| compound | case | theory | remark | result |
|---|---|---|---|---|
| non-crystalline Ga-Zn oxide of metal composition Ga:Zn = 1:2 | O atom (bonded to 3 Zn; 3.43 Å from the defect) at interstitial H (charge -1; as a hydroxyl; nearest metals Zn at 2.3 Å, Zn at 2.4 Å, Zn at 2.4 Å, Zn at 2.7 Å and Ga at 2.9 Å) | LAK on r2SCAN geometries | such values missed their lab check; a learned potential made the glass; it may ionize in a larger cell; metals trap two of the electrons, and in HSE06 such forms are almost never as stable as charge +1; includes a lasting rearrangement of the glass | NQCC C_Q for ¹⁷O 4.70 MHz |
| amorphous phase of In-Ga-Zn-O with 2:1:3 cation stoichiometry | O atom (bonded to 4 Zn at 1.98 to 2.10 Å), defect-free, quenched sample 4 | r2SCAN with semicore states | such values missed their lab check; a learned potential made the glass | NQCC C_Q for ¹⁷O -3.27 MHz |
| amorphous phase of In-Ga-Zn-O with 10:1:1 cation stoichiometry | O atom (bonded to 3 In and 1 Zn at 2.17 to 2.44 Å), defect-free, quenched sample 6 | r2SCAN with semicore states | such values missed their lab check; a learned potential made the glass; the sign means little, as η is near 1 | NQCC C_Q for ¹⁷O -1.52 MHz |
| amorphous phase of In-Ga-Zn-O with 3:1:1 cation stoichiometry | O atom (bonded to 1 In and 2 Zn; 3.06 Å from the defect) at an O vacancy (charge +2; the missing O was bonded to 2 In and 2 Zn; nearest metals Zn at 2.1 Å, In at 2.2 Å, In at 2.4 Å, Zn at 3.1 Å and In at 3.8 Å) | LAK on r2SCAN geometries | such values missed their lab check; a learned potential made the glass | NQCC C_Q for ¹⁷O 4.37 MHz |
| amorphous phase of In-Ga-Zn-O with 1:4:1 cation stoichiometry | O atom (bonded to 1 In, 1 Ga and 1 Zn; 3.41 Å from the defect) at an O vacancy holding one H (charge +1; as H on metal; the missing O was bonded to 1 In, 1 Ga and 1 Zn; nearest metals Ga at 2.1 Å, Zn at 2.1 Å, In at 2.7 Å, Ga at 2.7 Å and Zn at 3.1 Å) | HSE06 on r2SCAN geometries | such values missed their lab check; a learned potential made the glass | NQCC C_Q for ¹⁷O 4.65 MHz |
| amorphous phase of In-Ga-Zn-O with 1:2:1 cation stoichiometry | O atom (bonded to 1 Ga and 3 Zn; to 1 Ga and 2 Zn without the defect; 3.02 Å from the defect) at interstitial H (charge -1; as a hydroxyl; nearest metals Zn at 2.3 Å, Zn at 2.4 Å, Zn at 2.6 Å, Ga at 2.8 Å and Ga at 3.5 Å) | LAK on r2SCAN geometries | such values missed their lab check; a learned potential made the glass; metals trap two of the electrons, and in HSE06 such forms are almost never as stable as charge +1; includes a lasting rearrangement of the glass | NQCC C_Q for ¹⁷O 2.69 MHz |
| non-crystalline In-Zn oxide of metal composition In:Zn = 1:3 | O atom (bonded to 3 In; to 3 In and 1 Zn without the defect; 3.95 Å from the defect) at interstitial H (charge -1; as a hydroxyl; nearest metals Zn at 2.5 Å, Zn at 2.6 Å, Zn at 2.7 Å, Zn at 2.7 Å and Zn at 2.8 Å) | HSE06 on r2SCAN geometries | such values missed their lab check; a learned potential made the glass; it may ionize in a larger cell; metals trap two of the electrons, and in HSE06 such forms are almost never as stable as charge +1; includes a lasting rearrangement of the glass | NQCC C_Q for ¹⁷O 4.92 MHz |
| amorphous InGaZnO4 (cooled at 3 K/ps) | O atom (bonded to 2 In and 1 Ga; 3.58 Å from the defect) at an O vacancy (charge +2; the missing O was bonded to 2 In and 1 Ga; nearest metals In at 2.0 Å, Ga at 2.1 Å, Ga at 2.5 Å, In at 2.7 Å and Ga at 3.3 Å) | r2SCAN | such values missed their lab check; a learned potential made the glass | NQCC C_Q for ¹⁷O 5.29 MHz; electric-field-gradient (EFG) asymmetry η 0.15 |
| amorphous phase of In-Ga-Zn-O with 5:1:3 cation stoichiometry | O atom (bonded to 1 In and 3 Zn; 2.96 Å from the defect) at an O vacancy holding two H (charge +2; as one H on metal and a hydroxyl; the missing O was bonded to 2 In, 1 Ga and 1 Zn; nearest metals In at 2.2 Å, Zn at 2.2 Å, In at 2.3 Å, Ga at 2.3 Å and In at 3.4 Å) | LAK on r2SCAN geometries | such values missed their lab check; a learned potential made the glass | NQCC C_Q for ¹⁷O -1.66 MHz |
| non-crystalline Ga-Zn oxide of metal composition Ga:Zn = 5:1 | O atom (bonded to 3 Ga; 2.96 Å from the defect) at an O vacancy holding two H (charge 0; as two H on metals; the missing O was bonded to 3 Ga; nearest metals Ga at 1.7 Å, Ga at 1.9 Å, Ga at 2.0 Å, Ga at 3.2 Å and Zn at 3.2 Å) | r2SCAN | such values missed their lab check; a learned potential made the glass; includes a lasting rearrangement of the glass | NQCC C_Q for ¹⁷O 5.64 MHz; electric-field-gradient (EFG) asymmetry η 0.38 |
| amorphous phase of In-Ga-Zn-O with 1:1:2 cation stoichiometry | O atom (bonded to 2 In and 1 Zn; 3.43 Å from the defect) at an O vacancy holding one H (charge -1; as H on metal; the missing O was bonded to 1 Ga and 2 Zn; nearest metals Zn at 1.6 Å, Ga at 1.7 Å, Zn at 2.1 Å, Zn at 3.2 Å and Ga at 3.3 Å) | r2SCAN | such values missed their lab check; a learned potential made the glass; it may ionize in a larger cell; metals trap two of the electrons, and in HSE06 such forms are almost never as stable as charge +1 | NQCC C_Q for ¹⁷O 5.19 MHz; electric-field-gradient (EFG) asymmetry η 0.63 |
| amorphous phase of In-Ga-Zn-O with 1:3:6 cation stoichiometry | O atom (of a hydroxyl; neighbours Zn at 1.90 Å (which has 4 O), Zn at 2.21 Å (5 O), In at 2.30 Å (6 O); H at 0.997 Å; 1.0 Å from the defect) at interstitial H (charge -1; as a hydroxyl; nearest metals Zn at 2.3 Å, Zn at 2.4 Å, Ga at 2.6 Å, Zn at 2.6 Å and In at 3.0 Å) | HSE06 on r2SCAN geometries | such values missed their lab check; a learned potential made the glass; metals trap two of the electrons, and in HSE06 such forms are almost never as stable as charge +1; includes a lasting rearrangement of the glass; the sign means little, as η is near 1 | NQCC C_Q for ¹⁷O -3.98 MHz; electric-field-gradient (EFG) asymmetry η 0.98 |
| non-crystalline In-Ga oxide of metal composition In:Ga = 2:1 | O atom (bonded to 3 In at 2.02 to 2.15 Å), defect-free, quenched sample 5 | LAK on r2SCAN geometries | such values missed their lab check; a learned potential made the glass | NQCC C_Q for ¹⁷O 4.56 MHz |
| non-crystalline In-Zn oxide of metal composition In:Zn = 5:1 | O atom (bonded to 4 In; 2.99 Å from the defect) at an O vacancy with one H 2.3 Å away (charge -1; as H on metal; the missing O was bonded to 1 In and 2 Zn; the metals nearest to the vacant site are Zn at 1.5 Å, Zn at 1.6 Å, In at 1.8 Å, In at 3.0 Å and In at 3.7 Å) | LAK on r2SCAN geometries | such values missed their lab check; a learned potential made the glass; it may ionize in a larger cell; metals trap two of the electrons, and in HSE06 such forms are almost never as stable as charge +1 | NQCC C_Q for ¹⁷O -1.06 MHz |
| non-crystalline In-Zn oxide of metal composition In:Zn = 1:1 | O atom (bonded to 4 In; 3.73 Å from the defect) at an O vacancy (charge +2; the missing O was bonded to 2 In and 2 Zn; nearest metals Zn at 2.1 Å, In at 2.3 Å, Zn at 2.5 Å, In at 3.0 Å and In at 3.6 Å) | LAK on r2SCAN geometries | such values missed their lab check; a learned potential made the glass; includes a lasting rearrangement of the glass | NQCC C_Q for ¹⁷O -2.34 MHz |
| amorphous In-Ga-Zn oxide (In:Ga:Zn = 4:1:1) | O atom (neighbours In at 2.14 Å (which has 5 O), In at 2.16 Å (5 O), In at 2.21 Å (5 O), In at 2.23 Å (6 O); 2.68 Å from the defect) at an O vacancy holding one H (charge +1; as H on metal; the missing O was bonded to 4 In; nearest metals In at 2.1 Å, In at 2.2 Å, In at 2.3 Å, In at 2.8 Å and In at 3.8 Å) | HSE06 on r2SCAN geometries | such values missed their lab check; a learned potential made the glass | NQCC C_Q for ¹⁷O -2.58 MHz; electric-field-gradient (EFG) asymmetry η 0.53 |
| non-crystalline Ga-Zn oxide of metal composition Ga:Zn = 2:1 | O atom (bonded to 2 Ga and 2 Zn; to 2 Ga and 1 Zn without the defect; 3.75 Å from the defect) at an O vacancy with one H 2.0 Å away (charge -1; as H on metal; the missing O was bonded to 2 Ga and 2 Zn; the metals nearest to the vacant site are Ga at 1.5 Å, Zn at 1.6 Å, Ga at 2.0 Å, Zn at 2.7 Å and Zn at 2.8 Å) | r2SCAN | such values missed their lab check; a learned potential made the glass; metals trap two of the electrons; the sign means little, as η is near 1 | NQCC C_Q for ¹⁷O -3.14 MHz; electric-field-gradient (EFG) asymmetry η 0.92 |
| a-Ga2O3 | O atom (bonded to 3 Ga; 3.33 Å from the defect) at an O vacancy (charge +2; the missing O was bonded to 3 Ga; nearest metals Ga at 1.8 Å, Ga at 2.1 Å, Ga at 2.4 Å, Ga at 2.8 Å and Ga at 3.3 Å) | r2SCAN | such values missed their lab check; a learned potential made the glass; the structure isn't a minimum in HSE06; includes a lasting rearrangement of the glass | NQCC C_Q for ¹⁷O 4.79 MHz; electric-field-gradient (EFG) asymmetry η 0.30 |
| amorphous phase of In-Ga-Zn-O with 2:3:1 cation stoichiometry | O atom (bonded to 1 In and 2 Ga; 2.69 Å from the defect) at an O vacancy with one H 3.0 Å away (charge -1; as H on metal; the missing O was bonded to 2 Ga and 1 Zn; the metals nearest to the vacant site are Zn at 1.8 Å, In at 2.0 Å, In at 2.5 Å, Ga at 3.3 Å and Ga at 3.5 Å) | r2SCAN | such values missed their lab check; a learned potential made the glass; metals trap two of the electrons, and in HSE06 such forms are almost never as stable as charge +1; includes a lasting rearrangement of the glass | NQCC C_Q for ¹⁷O 5.32 MHz; electric-field-gradient (EFG) asymmetry η 0.35 |
| non-crystalline Ga-Zn oxide of metal composition Ga:Zn = 1:5 | O atom (bonded to 5 Zn at 2.00 to 2.31 Å), defect-free, quenched sample 5 | LAK on r2SCAN geometries | such values missed their lab check; a learned potential made the glass | NQCC C_Q for ¹⁷O 4.33 MHz |
| non-crystalline In-Zn oxide of metal composition In:Zn = 2:1 | O atom (bonded to 4 In; 2.99 Å from the defect) at an O vacancy (charge +2; the missing O was bonded to 4 In and 1 Zn; nearest metals Zn at 2.3 Å, In at 2.4 Å, In at 2.4 Å, In at 2.5 Å and In at 2.8 Å) | r2SCAN | such values missed their lab check; a learned potential made the glass; includes a lasting rearrangement of the glass | NQCC C_Q for ¹⁷O 3.52 MHz; electric-field-gradient (EFG) asymmetry η 0.72 |
| amorphous In-Ga oxide (In:Ga = 1:2) | O atom (bonded to 2 In and 1 Ga; 2.61 Å from the defect) at an O vacancy holding two H (charge +2; as one H on metal and a hydroxyl; the missing O was bonded to 2 Ga; nearest metals Ga at 1.8 Å, Ga at 2.0 Å, Ga at 2.7 Å, In at 3.3 Å and In at 3.5 Å) | HSE06 on r2SCAN geometries | such values missed their lab check; a learned potential made the glass | NQCC C_Q for ¹⁷O 5.99 MHz |
| non-crystalline In-Zn oxide of metal composition In:Zn = 1:5 | O atom (bonded to 2 In and 2 Zn; to 2 In and 1 Zn without the defect; 3.79 Å from the defect) at an O vacancy with one H 4.0 Å away (charge -1; as H on metal; the missing O was bonded to 4 Zn; the metals nearest to the vacant site are In at 1.9 Å, Zn at 2.0 Å, Zn at 2.0 Å, Zn at 2.0 Å and In at 3.2 Å) | LAK on r2SCAN geometries | such values missed their lab check; a learned potential made the glass; it may ionize in a larger cell; metals trap two of the electrons, and in HSE06 such forms are almost never as stable as charge +1; the sign means little, as η is near 1 | NQCC C_Q for ¹⁷O 2.35 MHz |
| amorphous In-Ga-Zn oxide (In:Ga:Zn = 3:2:1) | O atom (bonded to 3 In, 1 Ga and 1 Zn; 2.83 Å from the defect) at an O vacancy (charge +2; the missing O was bonded to 1 In, 1 Ga and 1 Zn; nearest metals In at 2.2 Å, Ga at 2.5 Å, Zn at 2.7 Å, Zn at 2.7 Å and In at 3.5 Å) | r2SCAN | such values missed their lab check; a learned potential made the glass | NQCC C_Q for ¹⁷O -4.11 MHz; electric-field-gradient (EFG) asymmetry η 0.51 |
| non-crystalline Ga-Zn oxide of metal composition Ga:Zn = 1:1 | O atom (bonded to 2 Ga and 1 Zn at 1.85 to 1.99 Å), defect-free, quenched sample 6 | LAK on r2SCAN geometries | such values missed their lab check; a learned potential made the glass | NQCC C_Q for ¹⁷O 4.46 MHz |
| amorphous phase of In-Ga-Zn-O with 2:1:1 cation stoichiometry | O atom (bonded to 3 In; to 4 In without the defect; 3.22 Å from the defect) at an O vacancy holding two H (charge +2; as one H on metal and a hydroxyl; the missing O was bonded to 1 In, 2 Ga and 1 Zn; nearest metals Ga at 1.7 Å, Zn at 2.0 Å, In at 2.2 Å, Ga at 2.9 Å and In at 3.8 Å) | r2SCAN | such values missed their lab check; a learned potential made the glass | NQCC C_Q for ¹⁷O 2.26 MHz; electric-field-gradient (EFG) asymmetry η 0.84 |
| amorphous phase of In-Ga-Zn-O with 1:1:4 cation stoichiometry | O atom (bonded to 2 In and 2 Zn; 3.29 Å from the defect) at an O vacancy with one H 4.2 Å away (charge -1; as H on metal; the missing O was bonded to 1 In and 3 Zn; the metals nearest to the vacant site are Ga at 1.5 Å, In at 1.8 Å, Zn at 2.5 Å, Zn at 2.6 Å and Zn at 3.3 Å) | r2SCAN | such values missed their lab check; a learned potential made the glass; metals trap two of the electrons, and in HSE06 such forms are almost never as stable as charge +1 | NQCC C_Q for ¹⁷O -2.17 MHz; electric-field-gradient (EFG) asymmetry η 0.59 |
| non-crystalline In-Ga oxide of metal composition In:Ga = 1:1 | O atom (bonded to 4 In and 1 Ga; 2.93 Å from the defect) at an O vacancy holding one H (charge -1; as H on metal; the missing O was bonded to 4 In; nearest metals In at 2.0 Å, In at 2.1 Å, In at 2.3 Å, In at 2.4 Å and In at 3.8 Å) | LAK on r2SCAN geometries | such values missed their lab check; a learned potential made the glass; it may ionize in a larger cell; metals trap two of the electrons, and in HSE06 such forms are almost never as stable as charge +1; the sign means little, as η is near 1 | NQCC C_Q for ¹⁷O 1.77 MHz |
| non-crystalline In-Ga oxide of metal composition In:Ga = 1:5 | O atom (bonded to 1 In and 2 Ga; 2.51 Å from the defect) at an O vacancy (charge +2; the missing O was bonded to 1 In and 2 Ga; nearest metals Ga at 2.4 Å, Ga at 2.6 Å, In at 2.6 Å, In at 3.0 Å and Ga at 3.1 Å) | HSE06 on r2SCAN geometries | such values missed their lab check; a learned potential made the glass; includes a lasting rearrangement of the glass | NQCC C_Q for ¹⁷O 5.71 MHz |